Computed values

Crystal; Case; Theory; Remark; Segregation energy E_seg (zero: solute substituting in bulk RhAl, negative: bound) [eV]
Mo substituting for Rh at the Σ3 (112)[1-10] symmetric tilt grain boundary in RhAl with the CsCl structure; Rh-site substitution at the loosest site, GB area per solute 0.87 nm²; DFT-r2SCAN; not checked against measurements; -0.26